Formula & Space group & System & Method & Formation energy [eV atom⁻¹] \\
\hline
CaRuSiSe5 & P21 & - & DFT-r2SCAN & -0.75 \\
CuAuGeSe3 & P-1 & - & r²SCAN+rVV10 & -0.16 \\
Fe3Rh4Cd & Im-3m & - & DFT-r2SCAN & -0.16 \\
Mg2Ta2O5 & P-1 & no spin & DFT-r2SCAN & -2.75 \\